Simulation summary

When CeAg3F7 (Cm) is calculated with r²SCAN, the C11 is 80.8 GPa, the C12 is 46.6 GPa, the C13 is 42.3 GPa, the C22 is 53.6 GPa, the C23 is 42.1 GPa and the C33 is 74.0 GPa.
We ran r²SCAN on YPS (Pnma) and found that its C11 is 184 GPa, its C12 is 17.9 GPa, its C13 is 49.0 GPa, its C22 is 210 GPa, its C23 is 39.9 GPa and its C33 is 162 GPa.
When pyrite-type cobalt phosphosulfide is calculated with r²SCAN, the volume is 13.2 Å³ per atom.
We ran r²SCAN on ZrCuZn (Immm) and found that its reflectivity (450 nm) is 55 %, its reflectivity (550 nm) is 68 %, its reflectivity (633 nm) is 66 % and its reflectivity (650 nm) is 65 %.
When h-yttrium manganite (P6₃cm) is calculated with r²SCAN+U, the formation enthalpy is -3.05 eV/atom.
When Li₃CmAs₂ (P3̄m1) is calculated with r²SCAN, the real permittivity ε′ at 633 nm is 14 and the imaginary part of the dielectric function at 633 nm is 9.5.
We ran HSE06 on CuSeO₄·H₂O (P1̄) and found that its calculated band gap E_g is 4.29 eV.
When Zr2ON2 (P1) is calculated with r²SCAN shifted to the HSE06 gap, the direct optical absorption onset E_onset at 1 μm⁻¹ is 3.30 eV, the calculated energy difference ΔE (absorption onset minus band gap) is 0.51 eV, the direct optical absorption onset E_onset at 10 μm⁻¹ is 3.94 eV, the α_dir(589 nm) is 0.00 per μm and the η_max of an ideal 0.5 μm thick solar cell (direct transitions only) is 2.4 %.
When Zr4SnSbN2 (P-6m2) is calculated with r²SCAN, the N(E_F) including spin-orbit coupling is 0.51 per eV per atom.
When ordered NbTe₀.₅S₁.₅ (Pm) is calculated with r²SCAN+rVV10, the electric field gradient V_zz at Te is -15.0 ×10²¹ V/m² and the asymmetry parameter η of the Te EFG tensor is 0.94.
When K₂NpHfS₄ (P2/m) is calculated with r²SCAN, the size of the spin moment per neptunium atom with spin-orbit interaction included is 3.42 μB.
When Rh₄AuIn₅ (P4/mmm) is calculated with r²SCAN, the bandwidth of hyperbolic dispersion is 0.00 eV and the average interband ε₂ between 800 and 2500 nm is 28.